YGe in Pnma was studied in SevenNet-l3i5 (machine-learned potential), where its average volume per atom equals 23.0 Å^3/atom.
A neutral Co antisite on the Ag site (site 2 of 2) in Cu₃Ag₂Co₃ in Cm (24-site supercell, all Δμ = 0 relative to the elemental phases) was studied in PET-OMat-S (machine-learned potential), where its E_f equals -0.30 eV.